crystal & space group & system & functional & remark & electron effective mass [m_e] \\
\hline
HfSn2S6 & - & sheet & AM05 & - & 0.33 \\
SbI$_3$F$_8$ & P$\bar{1}$, no. 2 & - & LDA & - & 1.93 \\
hafnium tin sulfide (Hf$_2$SnS$_6$) & C2/m, no. 12 & nanosheet, thickness of 2 layers & PBE+D3(BJ) & - & 0.45 \\
K$_3$SO$_2$ & P3, no. 143 & - & rSCAN & - & 0.68 \\
Mg2Cd2SSeTe2 & Pmm2 & - & LAK & - & 0.20 \\
AlGaTeSe & P3m1, no. 156 & - & r²SCAN+D4 & doubtful & 0.18 \\
KYC4 & C2/m & - & PBE & - & 0.78 \\
InAlP2 & P3m1 & - & WC & - & 0.35 \\
sodium lithium rhenium oxide (NaLi$_4$ReO$_6$) & C2, no. 5 & - & r2SCAN & - & 1.93 \\
W$_2$MoS$_3$Se$_3$ & Cm, no. 8 & - & PBE+D3(BJ) & doubtful & 0.56 \\
SnGeSeTe & R3m, no. 160 & - & PBE & - & 0.36 \\
ordered W$_{0.5}$Mo$_{0.5}$S$_2$ & Pmmn, no. 59 & - & r²SCAN+D3(BJ) & doubtful & 0.69 \\
indium scandium zinc oxide (InScZnO$_4$) & R3m, no. 160 & - & PW91 & - & 0.27 \\
sodium lithium silver chloride (Na$_2$LiAgCl$_4$) & R$\bar{3}$m, no. 166 & - & PBE & - & 0.47 \\
Ti$_4$N$_4$SO & Cm, no. 8 & - & r2SCAN & - & 1.00 \\
LaLuO$_3$ (lanthanum lutetium oxide) & P3m1, no. 156 & - & revPBE & doubtful & 1.34 \\
Ba$_2$Bi$_2$O$_2$Se$_3$ & C2/m, no. 12 & - & PBE & doubtful & 0.35 \\
RbCdBr3 & Pm-3m & - & r2SCAN & - & 0.19 \\
Sc$_3$In$_4$GaBAl$_3$N$_{12}$ & P3, no. 143 & - & r²SCAN+D3(BJ)-ATM & - & 0.22 \\
ordered Mg$_{0.5}$Zn$_{0.5}$F$_2$ & I4$_1$md, no. 109 & - & vdW-DF-cx & - & 0.50 \\
InGaS2 & Pmn21 & - & PBEsol & - & 0.27 \\
gallium aluminum indium oxide (GaAl$_2$InO$_6$) & Cm, no. 8 & - & PBE+D3(BJ) & - & 0.28 \\
magnesium zinc cadmium telluride (Mg$_3$ZnCd$_2$Te$_6$) & P31m, no. 157 & - & RPBE+D3 & - & 0.13 \\
B2CSe & R3m & sheet, 1 layer & LAK & - & 0.45 \\